First-principles data

- AlHfNiPd [P-6m2], neutral antisite Al on the Pd sublattice (AlPd), 32-atom cell, μi = μi(pure element): r2SCAN defect formation energy 0.72 eV
- AgIn3P2Te2 [P-4m2], Si dopant on a P site (SiP), 1/8 substitution: HSE06 energy of substitution 1.59 eV
- HgSTeZn [P2]: HSE06+D3(BJ) calculated max. energy gap near EF 1.204 eV, calculated energy of the lowest unoccupied state relative to the highest occupied state 1.204 eV
- AlRu3Ta4 (110) [P4/mmm], thickness t = 4.2 Å: r2SCAN work function 4.33 eV
- Sr2ZnSi2O7 [P-421m], B substituting for Si, 1 in 8: r2SCAN+rVV10 net magnetic moment of the simulation cell (spin only) 1 μB, maximum local spin moment 0.547 μB
- pyrite-type IrO2, Pd dopant on an Ir site (PdIr), 1/16 substitution: r2SCAN+SOC mean density of states in a window of roughly ±0.4 eV centred on EF 0.575 states/eV per atom
- Mg9Si5 [P6_3/m]: MS-PBEl mean density of states in a window of roughly ±0.4 eV centred on EF 0.073 states/eV per atom
- NaBeSb [P63/mmc], (11-20) surface, 6.2 Å film: HSE06 surface energy 0.75 J m⁻²
- AgBaSbSe3 (010) [P2_1/m], thickness t = 4.2 Å: HISS+SOC calculated smallest valence-to-conduction band gap at the same k-point 2.499 eV
- BeCd2O3 (110) [Cmc2_1], thickness t = 5.0 Å: HSE06 calculated smallest valence-to-conduction band gap at the same k-point 2.794 eV
- GeMg2O6Si [Cm]: MACE-MPA-0 (machine-learned potential) (remark: doubtful: it relaxed to a cell whose proportions differ from the given one's by over 8%) bulk modulus K 69 GPa
- F7In3Se, neutral F vacancy (VF) (site 1 of 3) in a sheet, supercell size: 33 atoms: PBEsol calculated max. energy gap near EF 2.943 eV, calculated energy of the lowest unoccupied state relative to the highest occupied state 0.000 eV